Compound & Case & Method & Remark & Result \\
\hline
2D MoS$_2$ (one monolayer thick) after swapping 1.4 S atoms per square nanometre for F & 1.40 nm² supercell & r²SCAN+rVV10 & from a provisional projection & average Mo-S back-bond ICOHP before surface modification (bonds that stay intact, surface Mo that receives 1 added F) -3.46 eV; final-state average ICOHP of the unbroken back bonds to S of surface Mo atoms having 1 added F neighbors -3.58 eV \\
gas-phase dissociative ionization e⁻ + AsH2Me → AsH2 + CH3⁺ + 2 e⁻ & - & B2GP-PLYP-D3(BJ)//ωB97X-D3(BJ) & not checked against measurements & 0 K thermochemical threshold energy 12.36 eV \\
Al$_2$O$_3$(0001) (α phase, clean surface) & C atom (in C6H18N3Zr; bonded to 3 H and N; C-N 1.45 Å) of reacted ZrCp(NMe2)3 (split into C6H18N3Zr (on Al and O) and C5H5 (on Al)), areal coverage of 0.73 per square nanometer & r²SCAN ΔSCF on r²SCAN+rVV10 geometries & its lab check passed, but had no case like this; other products may be lower & C 1s core-level binding energy (CLBE, from the surface's pre-adsorption vacuum level, aligned to one measured peak) 290.03 eV \\
a single Ag adatom on Ag(111) & - & PBEsol & the same calculation in r2SCAN+rVV10 missed its lab check on metal adatoms & adatom binding energy relative to the free atom (negative = bound) -2.339 eV \\
amorphous In-Ga-Zn oxide (In:Ga:Zn = 1:2:1) & O atom (bonded to 3 In; to 4 In without the defect; 3.33 Å from the defect) at an O vacancy (charge 0; the missing O was bonded to 3 In and 1 Ga; nearest metals In at 1.3 Å, Ga at 2.0 Å, In at 2.4 Å, In at 2.5 Å and Zn at 3.1 Å) & HSE06 on r²SCAN geometries & such values missed their lab check; a learned potential made the glass & ¹⁷O QCC (C_Q) 5.07 MHz \\
uncovered (110) face of tantalum & O atom (in CH3O; bonded to C, and to 3 Ta of the surface) of reacted MeOH (split into CH3O (on Ta) and H (on Ta)), areal coverage of 0.81 per square nanometer & RPBE ΔSCF on r²SCAN+rVV10 geometries & not checked against measurements; other products may be lower & core-level O 1s binding-energy shift (relative to O bonded to H and C in gaseous MeOH, after adding the adsorbate-free surface's work function) -1.95 eV \\
4H-SiC & arsenic substitutional on silicon complexed with a vacancy on the carbon sublattice, on the hexagonal C and hexagonal Si sites, net moment 1 μB at charge +2 and 0 μB at charge +1 & HISS & such values missed their lab check & Franck–Condon relaxation energy in charge state +2 after a vertical transition from charge state +1 0.50 eV; Huang–Rhys factor in charge state +2, starting from the geometry of charge state +1 11; effective phonon frequency ħΩ for charge state +2 in the +2/+1 configuration coordinate diagram 38 meV; Franck–Condon relaxation energy in charge state +1 after a vertical transition from charge state +2 0.49 eV; Huang–Rhys factor in charge state +1, starting from the geometry of charge state +2 11; effective phonon frequency ħΩ for charge state +1 in the +2/+1 configuration coordinate diagram 40 meV \\
wurtzite AlN with Be on 4.17% of the cation sites and Sn on 4.17% of the cation sites & stress-free, one quasi-random Al44Be2Sn2N48 cell, single domain & HSE06 & the same calculation in r2SCAN+rVV10 missed its lab check & piezoelectric strain constant d$_{33}$ 5.3 pm/V; piezoelectric strain constant d$_{31}$ -2.2 pm/V; piezoelectric strain constant d$_{15}$ -2.6 pm/V; effective piezoelectric coefficient d33,f of a clamped film along c 4.07 pm/V \\